First-principles data

crystal  case  functional  remark  grafting density that minimizes the energy per molecule (candidates 3.23 and 4.84) [molecules/nm²]
bare Cu2O(111)  ordered monolayer of the phosphonic acid C11H26NO3P (R-PO(OH)2 → RPO3H* + H*, R = 11-aminoundecyl, H* on a surface anion)  rev-vdW-DF2  this kind of calculation missed its lab check; a non-stoichiometric surface may be more stable; at one density or more, not every molecule is bonded to the surface; at one density or more, protons moved, so the layer isn't quite the equation's product; at one density or more, includes a rearrangement of the surface  3.23